formula  symmetry  case  method  result  measured
GdNiSi2  Cmcm  -  r2SCAN  ε2^inter(0.5 eV) 46; ε2^inter(0.75 eV) 22; ε2^inter(1 eV) 17; ε2^inter(1.25 eV) 18; ε2^inter(1.5 eV) 17; ε2^inter(2 eV) 17  -
Cu4Pr3Sn4  No. 71  -  r2SCAN  bare plasma frequency ωpl 2.95 eV; Fermi-surface rms average of vF 6.06 ×10⁵ m/s; ρ0λ product 35.8 ×10⁻¹⁶ Ω m²; minimum plasma frequency 2.42 eV; largest principal value of ωp 3.62 eV; ρλ product along the best axis 24.7 ×10⁻¹⁶ Ω m²  -
PtO2  R-3m  -  r²SCAN+rVV10  distance to the convex hull 78 meV/atom; cohesive energy 4.53 eV atom⁻¹; crystallographic density Dx 10.65 g/cm3; ΔEf with SOC -0.621 eV atom⁻¹  PtO2 (phase not stated): density 10200 kg/m³, or 10.2 g/cm³ (298 K), formation enthalpy -134 kJ/mol, or -0.464 eV/atom (298 K)
Ge3InIr4Sr2  No. 115  -  r2SCAN  ε2^inter(3 eV) 8.8; ε2^inter(5 eV) 5.8  -
BiCaSc  No. 129  -  r²SCAN+rVV10  unsigned on-site spin magnetic moment (Sc, w/ SOC) 0.67 Bohr magnetons  -
C19H15F3N2  No. 2  -  r²SCAN+rVV10  average Bader volume of C 10.1 Å3; average Bader volume of H 6.7 Å3; average Bader volume of N 13.0 Å3; average Bader volume of F 15.9 Å3  -
C22H16Ag4N14O12  No. 2  -  r²SCAN+rVV10 shifted to the HSE06 gap  refractive index in the long-wavelength limit 1.84; electronic contribution to the dielectric constant 3.40; real refractive index (589 nm) 1.89; long-wavelength refractive-index anisotropy 0.341; birefringence at a wavelength of 589 nm 0.370; Vd 26  -
Ir9Sc2Zr  No. 123  193Ir Mössbauer spectrum  r2SCAN  mean IS (vs. metallic Ir) 0.65 mm/s  -